First-principles data

Calculations on Tl5PS4F2 (space group Amm2) with r2SCAN+rVV10 yield an electron band mass of 0.48 mₑ.
Calculations on the scandium indium oxide Sc$_{4}$In$_{2}$O (space group I4/mmm, tetragonal) with r2SCAN meta-GGA yield a g(E$_{F}$) of 0.19 per eV per atom.
Calculations on the potassium yttrium silver sulfide KY$_{2}$AgS$_{4}$ (space group Cmcm, orthorhombic) with r2SCAN meta-GGA yield a splitting of the top two valence bands of 0.08 eV.
With r2SCAN + SOC, we obtain for Te (space group R-3, rhombohedral) a r2SCAN band gap with spin-orbit coupling of 0.56 eV. As measured, Te (trigonal) has a band gap of 0.33 eV (thermal gap).
Calculations on TiMn$_{7}$Ca$_{4}$Sr$_{4}$O$_{24}$ (space group Cm, monoclinic) with r2SCAN+U yield a pressure coefficient of the band gap dE_g/dP of 24.1 meV/GPa, a computed band gap volume deformation potential of -4.57 eV, a computed dE_g^dir/d ln V of -4.54 eV, a volume dependence of the magnetic moment, ∂ln m/∂ln V of 0.49 and a B of 190 GPa.
With r2SCAN+rVV10 shifted to the HSE06 gap, we obtain for AlBr₆LiRb₂ (space group P3̄m1) a RI at 589 nm (polarization ⊥ c) of 1.83 and a refractive index along the c axis at 589 nm of 1.82.
Calculations on the niobium gallium nitride Nb$_{10}$Ga$_{6}$N (space group P-31m, trigonal) with r2SCAN meta-GGA yield a mean Nb Bader volume of 15.6 Å³, a mean Ga Bader volume of 17.5 Å³ and a mean N Bader volume of 10.6 Å³.
Calculations on the lithium tantalum oxide Li$_{2}$TaO$_{3}$ (space group Immm, orthorhombic) with r2SCAN meta-GGA yield a number of 5d electrons per tantalum atom in filled states of 2.8, a normalized first moment of the occupied Ta 5d projected density of states about E$_{F}$ of -5.78 eV, a number of 2p electrons per oxygen atom in filled states of 5.1 and a normalized first moment of the occupied O 2p projected density of states about E$_{F}$ of -6.14 eV.
Calculations on intermetallic Sr$_{4}$Zn (space group I4/m, tetragonal) with r2SCAN meta-GGA (remark: metallic, and in good metals electrons carry most of the heat) yield a K/G of 2.40, a longitudinal sound velocity of 2.73 km/s, a transverse sound velocity of 1.41 km/s, a v$_{m}$ of 1.58 km/s, a θ$_{D}$ of 133 K and a minimum phonon thermal conductivity of 0.25 W m-1 K-1.
Calculations on the lanthanum iron nitride LaFeN$_{2}$ (space group P3$_{1}$21, trigonal) with r2SCAN meta-GGA yield a density-of-states mass of conduction electrons of 2.7 mₑ, an effective density of states for electrons at room temperature of 1.1e+20 per cm³, a splitting between the lowest CB and the next like-spin CB of 0.00 eV, a hole effective mass m$_{h}$* of 4.4 mₑ, a hole DOS mass m$_{dh}$ of 7.8 mₑ and an effective density of states for holes at room temperature of 5.5e+20 per cm³.
With r2SCAN meta-GGA, we obtain for the sodium lithium palladium selenide NaLiPdSe$_{2}$ (space group Cmc2$_{1}$, orthorhombic) a computed smallest direct gap of 1.44 eV.
With r2SCAN meta-GGA, we obtain for intermetallic BaPtCu (space group P-6m2, hexagonal) an imaginary dielectric function ε$_{2}$ (interband only) at 0.5 eV of 4.9, an imaginary dielectric function ε$_{2}$ (interband only) at 0.75 eV of 5.1, an imaginary dielectric function ε$_{2}$ (interband only) at 1 eV of 6.9, an imaginary dielectric function ε$_{2}$ (interband only) at 1.25 eV of 12, an imaginary dielectric function ε$_{2}$ (interband only) at 1.5 eV of 11 and an imaginary dielectric function ε$_{2}$ (interband only) at 2 eV of 11.